Computed values

## W-doped rutile GeO₂ (P42/mnm) with 4.17% of the Ge sites substituted (1.5×10²¹ cm⁻³), periodic array of neutral dopants, at the undoped r2SCAN lattice, site symmetry mmm, no spin-orbit coupling
TASK on r2SCAN geometries results
remark: not checked against measurements; another form is close in energy, and other methods may prefer it
calculated centroid of the lowest majority-spin in-gap impurity band above the VBM: 1.94 eV
calculated E_min(IB, majority spin) − E_VBM for the lowest in-gap impurity band: 1.92 eV
calculated upper edge of the lowest majority-spin in-gap impurity band above the VBM: 1.95 eV
electron occupancy of the lowest spin-up (majority) impurity band in the gap: 100 %
W weight of the lowest majority-spin impurity band in the band gap: 78 %
W-neighbor share of the lowest majority-spin in-gap impurity band: 7 %

## Mo-doped rutile GeO₂ (P42/mnm) with 4.17% of the Ge sites substituted (1.5×10²¹ cm⁻³), periodic array of neutral dopants, at the undoped r2SCAN lattice, no spin-orbit coupling
HSE06 on r2SCAN geometries results
remark: not checked against measurements
calculated centroid of the lowest majority-spin in-gap impurity band above the VBM: 0.97 eV
calculated E_min(IB, majority spin) − E_VBM for the lowest in-gap impurity band: 0.96 eV
calculated upper edge of the lowest majority-spin in-gap impurity band above the VBM: 0.98 eV
electron occupancy of the lowest spin-up (majority) impurity band in the gap: 100 %
Mo weight of the lowest majority-spin impurity band in the band gap: 78 %
Mo-neighbor share of the lowest majority-spin in-gap impurity band: 8 %

## F-43m 3C-SiC with 1.56% O occupancy of the Si site (7.6×10²⁰ cm⁻³), periodic array of neutral dopants, at the undoped r2SCAN lattice, site symmetry mm2, no spin-orbit coupling
r²SCAN results
remark: not checked against measurements
calculated centroid of the lowest majority-spin in-gap impurity band above the VBM: 0.05 eV
calculated E_min(IB, majority spin) − E_VBM for the lowest in-gap impurity band: -0.05 eV
calculated upper edge of the lowest majority-spin in-gap impurity band above the VBM: 0.14 eV
electron occupancy of the lowest spin-up (majority) impurity band in the gap: 100 %
O weight of the lowest majority-spin impurity band in the band gap: 14 %
O-neighbor share of the lowest majority-spin in-gap impurity band: 34 %

## MgZnO₂ in space group Pmc2₁ doped to 2.6×10²¹ cm⁻³ with W on the Mg sublattice (12.5% of sites), ordered alloy, periodic array of neutral dopants, at the undoped r2SCAN lattice, no spin-orbit coupling
HSE06 on r2SCAN geometries results
remark: not checked against measurements; the host is distorted throughout the cell
calculated centroid of the lowest majority-spin in-gap impurity band above the VBM: 2.22 eV
calculated E_min(IB, majority spin) − E_VBM for the lowest in-gap impurity band: 1.85 eV
calculated upper edge of the lowest majority-spin in-gap impurity band above the VBM: 2.32 eV
electron occupancy of the lowest spin-up (majority) impurity band in the gap: 100 %
W weight of the lowest majority-spin impurity band in the band gap: 28 %
W-neighbor share of the lowest majority-spin in-gap impurity band: 18 %